First-principles data

Calculations on the V$_\text{O}$ defect in α-Li$_{3}$BO$_{3}$ (Wyckoff site 4e at 0.47, 0.14, 0.4, growth conditions giving the lowest defect formation energy) with r²SCAN with HSE06 band edges yield an energy of defect formation with the Fermi level at the gap centre of 1.61 eV.

Calculations on the S$_\text{F}$ defect in alpha-KHF$_{2}$ in I4/mcm (in the growth limit that most favours this defect) with r²SCAN with HSE06 band edges (remark: further charges may be stable) yield an energy of defect formation with the Fermi level at the gap centre of 2.80 eV.

Calculations on the Br$_\text{S}$ defect in SrS$_{2}$ in I4/mcm (in the growth limit that most favours this defect) with r²SCAN with HSE06 band edges yield an energy of defect formation with the Fermi level at the gap centre of 1.46 eV.

With r²SCAN+rVV10 with HSE06 band edges, we obtain for the N$_\text{Se}$ defect in Mg$_{4}$SnSe$_{6}$ in Cc (under growth conditions most conducive to the defect, on the 4a site at (0.34, 0.22, 0.54)) an energy of defect formation with the Fermi level at the gap centre of 2.42 eV.

Calculations on Nb vacancy in Nb3SBr7 in P3m1 (in the growth that favours it most) with r²SCAN+rVV10 with HSE06 band edges (remark: further charges may be stable) yield an energy of defect formation with the Fermi level at the gap centre of 1.93 eV.

With r²SCAN with HSE06 band edges, we obtain for the Ti$_\text{Ta}$ defect in titanite-type CaAlTaO$_{5}$ (in the growth limit that most favours this defect) (remark: further charges may be stable) an energy of defect formation with the Fermi level at the gap centre of 0.32 eV.

Calculations on the Zn$_\text{In}$ defect in ZnInGeAs$_{3}$ in Cm (in the growth limit that most favours this defect) with r²SCAN+rVV10 with HSE06 band edges yield an energy of defect formation with the Fermi level at the gap centre of 0.06 eV.

Calculations on the N$_\text{Te}$ defect in Zn$_{2}$TeSe in R3m (in the growth limit that most favours this defect) with r²SCAN+rVV10 with HSE06 band edges yield an energy of defect formation with the Fermi level at the gap centre of 1.42 eV.

Calculations on Au vacancy in Na2AuSb in Cmcm (in the growth that favours it most) with r²SCAN+rVV10 with HSE06 band edges yield an energy of defect formation with the Fermi level at the gap centre of 1.10 eV.

Calculations on the V$_\text{Si}$ defect in SiC in P3m1 (1b site at fractional coordinates 1/3, 2/3, 0.2, optimal growth conditions for forming this defect) with r²SCAN with HSE06 band edges yield an energy of defect formation with the Fermi level at the gap centre of 5.85 eV.

Calculations on the V$_\text{Cl}$ defect in Sm(SeO$_{3}$)Cl in Pnma (in equilibrium with the host's decomposition products) with r²SCAN with HSE06 band edges (remark: further charges may be stable) yield an energy of defect formation with the Fermi level at the gap centre of 1.88 eV.

With r²SCAN+rVV10 with HSE06 band edges, we obtain for the Sb$_\text{In}$ defect in In$_{3}$AlSb$_{4}$ in I-42m (Wyckoff 4d, x = 0, y = 0.5, z = 0.25, most favourable chemical potentials for this defect) (remark: further charges may be stable) an energy of defect formation with the Fermi level at the gap centre of 1.26 eV.